Relaxed structures from a DFT study of the aqueous equilibrium [Ga(H2O)6]³⁺ + C5H10NO2S⁻ ⇌ [Ga(C5H10NO2S)(H2O)4]²⁺ + 2 H2O; ligand, in any protonation state: L-methioninate

They can include metastable forms and fragments. Learned potentials proposed many of the starting structures.

A dissolved species (5 C, 1 Ga, 18 H, 1 N, 6 O and 1 S atoms, charge +2, singlet), relaxed in B3LYP-D4 in a continuum of water:
32
pbc="F F F"
Ga 0.405 -0.12 1.665
N 1.161 0.96 0.106
C 0.109 1.866 -0.44
C -0.077 1.745 -1.961
C -0.311 0.351 -2.544
S -1.856 -0.453 -1.976
C -1.745 -1.996 -2.925
C -1.204 1.726 0.359
O -1.2 0.913 1.37
O -2.178 2.405 0.042
H 1.53 0.331 -0.614
H 1.963 1.508 0.431
H 0.429 2.899 -0.237
H 0.834 2.14 -2.438
H -0.896 2.421 -2.247
H 0.524 -0.331 -2.32
H -0.372 0.438 -3.638
H -1.784 -1.779 -4.002
H -2.612 -2.609 -2.643
H -0.819 -2.535 -2.68
O 2.138 -1.125 1.941
O 1.099 1.24 3.016
O -0.436 -1.094 3.219
O -0.325 -1.621 0.51
H 2.562 -1.507 1.151
H 2.108 -1.836 2.606
H 1.742 0.933 3.678
H 0.411 1.729 3.501
H -0.007 -1.003 4.088
H -0.617 -2.042 3.09
H -0.9 -1.31 -0.25
H 0.324 -2.244 0.139

A dissolved species (5 C, 1 Ga, 16 H, 1 N, 5 O and 1 S atoms, charge +2, singlet), relaxed in B3LYP-D4 in a continuum of water:
29
pbc="F F F"
Ga 0.783 0.424 -0.748
N -0.533 -1.13 -0.872
C -1.869 -0.564 -0.545
C -2.118 -0.568 0.976
C -1.439 0.532 1.789
S 0.383 0.672 1.688
C 0.949 -0.884 2.424
C -1.939 0.873 -1.092
O -0.798 1.494 -1.175
O -3.019 1.387 -1.361
H -0.525 -1.476 -1.838
H -0.322 -1.941 -0.282
H -2.649 -1.162 -1.034
H -1.85 -1.564 1.363
H -3.2 -0.451 1.137
H -1.664 0.406 2.858
H -1.796 1.532 1.498
H 0.607 -0.906 3.468
H 0.569 -1.754 1.876
H 2.046 -0.866 2.391
O 1.187 0.276 -2.752
O 2.457 -0.687 -0.513
O 1.973 2.064 -0.653
H 1.502 2.915 -0.721
H 0.833 0.998 -3.301
H 2.383 -1.595 -0.17
H 2.118 0.16 -3.01
H 3.239 -0.286 -0.094
H 2.693 2.101 -1.309

A dissolved species (5 C, 1 Ga, 20 H, 1 N, 7 O and 1 S atoms, charge +2, singlet), relaxed in B3LYP-D4 in a continuum of water:
35
pbc="F F F"
Ga -2.113 -1.975 0.454
N 0.328 1.835 0.725
C 0.151 1.519 -0.724
C 1.507 1.413 -1.431
C 2.206 2.749 -1.695
S 2.697 3.729 -0.231
C 3.988 2.672 0.484
C -0.687 0.248 -0.881
O -0.999 -0.351 0.205
O -1.003 -0.108 -2.029
H 0.77 1.053 1.228
H -0.568 2.034 1.189
H -0.434 2.345 -1.158
H 1.324 0.944 -2.409
H 2.158 0.723 -0.869
H 3.107 2.576 -2.301
H 1.541 3.417 -2.265
H 4.374 3.2 1.367
H 4.803 2.526 -0.24
H 3.583 1.699 0.795
O -0.368 -3.091 0.24
O -3.772 -1.169 0.674
O -1.525 -1.933 2.441
O -2.373 -2.251 -1.53
O -2.913 -3.843 0.778
H 0.181 -2.834 -0.52
H -3.778 -0.586 1.446
H -1.147 -1.082 2.726
H -2.344 -4.521 1.181
H -1.865 -1.493 -1.957
H -3.74 -3.831 1.289
H 0.217 -3.058 1.017
H 0.948 2.668 0.818
H -2.231 -2.14 3.078
H -2.024 -3.082 -1.896

A dissolved species (5 C, 1 Ga, 18 H, 1 N, 6 O and 1 S atoms, charge +2, singlet), relaxed in B3LYP-D4 in a continuum of water:
32
pbc="F F F"
Ga 2.517 0.246 0.294
N -2.402 2.046 -0.273
C -1.576 1.127 0.567
C -2.253 -0.237 0.753
C -2.508 -1.083 -0.497
S -1.113 -2.04 -1.184
C -0.84 -3.254 0.136
C -0.167 1.074 -0.008
O 0.687 0.491 0.768
O 0.084 1.571 -1.111
H -2.023 3.003 -0.265
H -3.368 2.094 0.082
H -1.499 1.601 1.556
H -3.227 -0.041 1.23
H -1.663 -0.797 1.492
H -3.295 -1.818 -0.269
H -2.882 -0.482 -1.341
H -0.047 -3.929 -0.216
H -0.511 -2.766 1.063
H -1.758 -3.832 0.314
O 3.846 -0.626 1.164
O 2.701 1.268 -1.389
O 2.974 1.921 1.4
O 1.965 -1.362 -0.855
H -2.441 1.75 -1.259
H 3.913 -1.547 0.871
H 1.759 1.552 -1.568
H 3.242 2.076 -1.336
H 2.54 2.754 1.144
H 3.922 2.122 1.491
H 2.43 -1.451 -1.705
H 0.994 -1.429 -1.05

A dissolved species with 12 outer waters (5 C, 1 Ga, 42 H, 1 N, 18 O and 1 S atoms, charge +2, singlet), relaxed in B3LYP-D4 in a continuum of water:
68
pbc="F F F"
Ga -0.093 0.254 0.344
N 0.1 1.628 -1.177
C -1.222 2.017 -1.727
C -1.324 1.857 -3.253
C -1.009 0.482 -3.843
S -2.249 -0.808 -3.448
C -1.499 -2.216 -4.311
C -2.361 1.325 -0.959
O -2.015 0.544 0.013
O -3.533 1.556 -1.261
H 0.723 1.256 -1.899
H 0.571 2.466 -0.8
H -1.37 3.086 -1.511
H -0.612 2.566 -3.703
H -2.327 2.185 -3.562
H -0.023 0.115 -3.52
H -0.982 0.569 -4.939
H -1.455 -2.017 -5.391
H -2.145 -3.086 -4.125
H -0.491 -2.419 -3.922
O 1.882 -0.056 0.507
O 0.029 1.693 1.747
O -0.579 -1.019 1.776
O -0.082 -1.243 -1.066
H 2.371 0.213 -0.335
H 2.138 -1.006 0.708
H 0.584 1.441 2.552
H -0.867 1.973 2.11
H 0.109 -1.28 2.45
H -1.1 -1.838 1.539
H -0.881 -1.274 -1.638
H 0.103 -2.179 -0.772
O -1.971 -3.183 1.117
H -2.676 -2.857 0.496
H -2.427 -3.656 1.829
O -2.32 2.407 2.729
H -2.908 1.62 2.627
H -2.273 2.574 3.683
O 1.223 3.912 0.342
H 0.905 3.289 1.024
H 2.172 3.688 0.218
O 1.341 -1.707 3.483
H 1.143 -2.381 4.15
H 1.895 -2.143 2.793
O 3.074 0.899 -1.616
H 3.471 1.705 -1.203
H 3.819 0.39 -1.971
O 0.355 -3.7 -0.142
H -0.506 -3.751 0.341
H 0.381 -4.45 -0.755
O 1.51 1.055 3.83
H 2.388 1.274 3.454
H 1.489 0.073 3.826
O -3.787 0.162 2.049
H -3.521 -0.62 2.556
H -3.198 0.163 1.259
O -3.779 -2.138 -0.609
H -4.244 -1.442 -0.117
H -3.254 -1.65 -1.269
O 2.453 -2.555 1.156
H 3.318 -2.936 0.942
H 1.775 -3.106 0.693
O 3.706 1.404 2.114
H 4.486 0.862 2.312
H 3.112 0.823 1.591
O 3.853 3.034 -0.088
H 3.98 2.539 0.757
H 4.624 3.614 -0.183

A dissolved species with 12 outer waters (5 C, 1 Ga, 44 H, 1 N, 19 O and 1 S atoms, charge +2, singlet), relaxed in B3LYP-D4 in a continuum of water:
71
pbc="F F F"
Ga -1.105 -0.87 -0.585
N 1.248 2.955 -0.497
C 1.676 2.262 -1.743
C 3.189 2.004 -1.757
C 4.06 3.229 -2.038
S 3.991 4.598 -0.83
C 4.644 3.786 0.656
C 0.889 0.96 -1.892
O 0.273 0.566 -0.853
O 0.91 0.38 -2.998
H 1.51 2.409 0.354
H 0.213 3.08 -0.467
H 1.4 2.908 -2.589
H 3.387 1.277 -2.559
H 3.48 1.515 -0.814
H 5.111 2.912 -2.13
H 3.768 3.691 -2.994
H 4.701 4.557 1.438
H 5.652 3.39 0.464
H 3.983 2.977 0.997
O 0.481 -2.162 -0.377
O -2.494 0.414 -0.792
O -0.904 -0.655 1.395
O -1.07 -1.339 -2.576
O -2.374 -2.436 -0.364
H 1.043 -2.252 -1.208
H -3.145 0.393 -0.056
H -1.054 0.242 1.796
H -1.915 -3.258 -0.064
H -0.346 -0.776 -2.962
H -3.09 -2.291 0.322
H 1.113 -1.782 0.297
H 1.718 3.873 -0.435
H -1.208 -1.373 2.009
H -1.92 -1.024 -2.989
O -1.661 -2.773 2.868
H -1.294 -3.482 2.29
H -1.304 -2.927 3.756
O 1.706 1.497 1.914
H 0.776 1.645 2.21
H 2.27 1.938 2.566
O -6.215 -3.85 1.793
H -6.666 -3.854 2.653
H -5.99 -4.78 1.633
O 4.159 -1.373 -0.783
H 3.584 -1.254 0.009
H 4.801 -2.054 -0.53
O -4.32 0.527 1.354
H -4.279 -0.435 1.576
H -3.826 0.968 2.061
O 2.319 -1.081 1.262
H 2.506 -1.566 2.08
H 2.101 -0.155 1.54
O 2.135 -2.195 -2.448
H 2.937 -1.94 -1.927
H 1.841 -1.359 -2.856
O -0.768 -4.323 0.778
H -0.06 -3.78 0.367
H -0.573 -5.249 0.568
O -1.584 2.85 -0.211
H -1.938 1.962 -0.521
H -2.283 3.5 -0.374
O -0.998 1.858 2.248
H -1.286 2.358 1.44
H -1.517 2.197 2.992
O -4.061 -2.162 1.67
H -3.373 -2.446 2.31
H -4.818 -2.793 1.752
O -3.458 -0.255 -3.163
H -3.436 0.496 -3.776
H -3.237 0.124 -2.263
